formula	symmetry	case	method	remark	surface energy σ [J m⁻²]
tetragonal WCoCuAl	#99	(110) slab, 5.9 Å film	PBEsol	-	2.61
Heusler VMn2Al	-	(110) slab, 8.2 Å film	LDA	doubtful: it includes the strain energy of another functional's geometry	3.07
tetragonal GaAlN2	#115	(100) slab, 11.0 Å film	PBEsol	-	2.18
rhombohedral Ga5PAs4	#160	(11-20) slab, 8.1 Å film	LDA	doubtful: it includes the strain energy of another functional's geometry	0.81